rhombohedral HgPbF6 (R-3) by DD-r2SCANH → calculated band gap 4.93 eV
tetragonal KCd2InSe4 (I-42m), ε_biax = +2% in the (001) plane by rSCAN → calculated band gap 0.85 eV